Computed values

r²SCAN+rVV10 gives Tl2SmErSe4 in P2/m an E_form of -1.60 eV/atom.

r2SCAN meta-GGA predicts that tetrabasic lead sulfate (Pb5O4(SO4)) has an E_form of -1.41 eV/atom. When it is measured, the formation enthalpy is -1814 kJ/mol.

r2SCAN meta-GGA predicts that MgTa4Ir5 in P4/mmm has an E_form of -0.62 eV/atom.

r²SCAN+rVV10 predicts that Fr2LiHoBr6 in Fm-3m has an E_form of -2.08 eV/atom.

r²SCAN+rVV10 predicts that C14H11N3O4 in P21 has an E_form of -0.18 eV/atom.

r²SCAN+U predicts that Ba2ScMoO6 in P42/mnm has an E_form of -3.12 eV/atom.

r2SCAN meta-GGA gives Sc2RhAl3 in R-3m an E_form of -0.79 eV/atom.

r2SCAN meta-GGA predicts that La2PdZn3Ga4 in P-4m2 has an E_form of -0.63 eV/atom.

r2SCAN meta-GGA gives Mg2Ni5CuB2 in P4/mbm an E_form of -0.28 eV/atom.

r2SCAN meta-GGA gives Eu3TaO6 in R-3 an E_form of -3.33 eV/atom.

r2SCAN meta-GGA gives ScTiSi in P-62m an E_form of -0.67 eV/atom.

r2SCAN meta-GGA predicts that Hf2FeP2 in P63/mmc has an E_form of -1.02 eV/atom.

r²SCAN+rVV10 gives Rb6AlAs3 in P21/m an E_form of -0.59 eV/atom.

r2SCAN meta-GGA predicts that Ni4ZnAl in C2/m has an E_form of -0.26 eV/atom.

r²SCAN+rVV10 predicts that RbK2HfI8 in P2/m has an E_form of -1.21 eV/atom.

r2SCAN meta-GGA predicts that Sc7SbS5 in Cmcm has an E_form of -1.82 eV/atom.